DFT (r2SCAN) run on CaPuO2Br in P2_1/m finished: volume = 21.3 Å³ per atom
DFT (r2SCAN) run on Ce2AgP2N in C2/m finished: volume = 20.0 Å³ per atom
r²SCAN+rVV10 run on K2MgNpSe4 in P2/m finished: volume = 27.6 Å³ per atom
DFT (r2SCAN) run on FePd6Zn5 in C2/m finished: volume = 13.9 Å³ per atom
DFT (r2SCAN) run on YPd5Ga2 in Immm finished: volume = 17.0 Å³ per atom
DFT (r2SCAN) run on ZrRhSi in Pnma finished: volume = 16.0 Å³ per atom
DFT (r2SCAN) run on Sr2MgIr3Sn4 in P-4m2 finished: volume = 23.1 Å³ per atom
r²SCAN+rVV10 run on CsSrZnCl5 in C2/c finished: volume = 33.0 Å³ per atom
r²SCAN+rVV10 run on C18H10F4I2OS in P-1 finished: volume = 12.4 Å³ per atom
r²SCAN+rVV10 run on Sr2TlN in Cmcm finished: volume = 25.7 Å³ per atom
DFT (r2SCAN) run on PmTm3S6 in P21/m finished: volume = 22.8 Å³ per atom
r²SCAN+U run on P2-type NaCoO2 finished: volume = 9.3 Å³ per atom
r²SCAN+rVV10 run on CsSbSiS4 in P21/m finished: volume = 27.7 Å³ per atom
r²SCAN+rVV10 run on K2Cu2NpTe4 in C2/m finished: volume = 29.6 Å³ per atom
DFT (r2SCAN) run on Hf2PtGe2 in C2/m finished: volume = 17.7 Å³ per atom
r²SCAN+rVV10 run on Hg3GeS2F6 in P-3m1 finished: volume = 17.8 Å³ per atom
DFT (r2SCAN) run on Sr2YHfO6 in P2_1/c finished: volume = 14.7 Å³ per atom
DFT (r2SCAN) run on Rb2LiYbF6 in Fm-3m finished: volume = 15.2 Å³ per atom
DFT (r2SCAN) run on Ce2Ni3BeSi4 in P-4m2 finished: volume = 15.1 Å³ per atom
DFT (r2SCAN) run on Na2AgRhO4 in P2/m finished: volume = 11.9 Å³ per atom
r²SCAN+rVV10 run on La3IrNSe in P2_1/m finished: volume = 27.9 Å³ per atom
r²SCAN+U+rVV10 run on K2MgMnBr6 in P21/c finished: volume = 28.4 Å³ per atom
r²SCAN+U+rVV10 run on RbSrMnI5 in C2/c finished: volume = 46.1 Å³ per atom
DFT (r2SCAN) run on Ba3CaCuSi6O17 in Ama2 finished: volume = 14.7 Å³ per atom